PET-OMat-S (machine-learned potential) run on Sc5N3P2 [R-3m] finished: ΔE_f = -1.6 eV/atom
rigid-ion Morse (force field) run on GeSnO4 [Cmmm], +1.5% uniaxial strain along [010] finished: min. optical phonon freq. at Γ (imag. as negative) = 158.1 1/cm
PBEsol run on ordered InAl0.5Ga0.5O3 [Cm], biaxially strained by -0.8% in the (001) plane finished: maximum first-shell bond length around gallium = 1.927 Å, out-of-plane strain normal to (001) = 0.342 %
MACE-MPA-0 (machine-learned potential) run on Ba2SbNbO6 [P4/mmm] finished: shear modulus (VRH average) = 55.33 GPa, modulus of elasticity (Hill average) = 141.2 GPa, C11 = 215.6 GPa, C12 = 61.22 GPa, C13 = 56.97 GPa, C33 = 170.6 GPa
PBE run on cubic barium titanate, (001)-plane biaxial strain: +2.4%, cell clamped out of plane finished: avg. NN distance r_NN = 2.210 Å, shortest bond length from O to its first coordination sphere = 2.017 Å, maximum first-shell bond length around oxygen = 2.065 Å
PBEsol run on ordered Sc0.75Al0.25N [P-43m] finished: min. optical phonon freq. at Γ (imag. as negative) = 221.4 1/cm, average electronic part of the relative permittivity = 6.392, polarization-averaged long-wavelength refractive index = 2.528, optical anisotropy Δn (n_e − n_o) = 0.000
PBE run on ordered Cd0.2Zn0.8Te [I-4m2], -0.5% axial strain in the [001] direction finished: hole effective mass m_h* harmonically averaged over directions = 0.196 m_e
MACE-MPA-0 (machine-learned potential) run on SnCo2Ag [Pmm2] (remark: without LO-TO splitting) finished: top zone-centre optical mode = 215 1/cm
rSCAN run on cadmium iodide, 2D form finished: CBM depth below vacuum = 3.7 eV
PBE run on ordered GaP0.4As0.6 [R3m] finished: volume = 23 Å3/atom
PET-OMat-S (machine-learned potential) run on Sc2AlN3 [Immm], -0.5% biaxial strain in the (001) plane finished: volume = 11 Å3/atom
MACE-MPA-0 (machine-learned potential) run on ZrSi3O8 [Pm] finished: ΔE_f = -2.9 eV/atom